DFT results

Formula  Symmetry  Case  Functional  Remark  Substitution energy [eV]
HgPt2Se3  #164  In at the Pt position (4-fold site), substituted fraction x = 1/12  PBEsol  doubtful: it includes the strain energy of another functional's geometry  0.25
fluorite-type nickel disilicide  -  Co at the Ni position, substituted fraction x = 1/16  LDA  doubtful: it includes the strain energy of another functional's geometry  -0.70
AgYMg  #157  Zr at the Y position, substituted fraction x = 1/9  AM05  doubtful: it includes the strain energy of another functional's geometry  0.96
Si2CGe  Pmm2  Ga substituting for Si (next to 2 Ge and 2 Si), 1 in 16  MACE-MPA-0 (machine-learned potential)  doubtful: it relaxed to a cell whose proportions differ from the given one's by over 8%  -0.03
LiAuSn2  P-3m1  In substituting for Li, 1 in 9  AM05  doubtful: it includes the strain energy of another functional's geometry  0.65
ZnAl  R-3m  Si substituting for Al, 1 in 16  PBE  -  0.61
NiCo3Si8  #2  As at the Si position (next to 2 Co and 2 Ni), substituted fraction x = 1/24  r2SCAN  doubtful: it includes the strain energy of another functional's geometry  0.84
fcc titanium  -  substitutional In atom, substituted fraction x = 1/27  PET-MAD-S 1.6 (machine-learned potential)  -  -1.15
CoSi2  I4/mmm  Al substituting for Si, under -0.8% of biaxial strain in the (001) plane, 1 in 16  PET-OMat-S (machine-learned potential)  -  0.14
MoTaS2Se2  #187  As at the S position, substituted fraction x = 1/8  PET-OMAD-S (machine-learned potential)  doubtful: it includes the strain energy of another functional's geometry  1.35
MoNbN2  #187  Sb at the Mo position, substituted fraction x = 1/9  PBEsol  -  3.92
SnSi5C6  #8  Al at the Si position (site 3 of 5), substituted fraction x = 1/10  AM05  doubtful: it includes the strain energy of another functional's geometry  1.54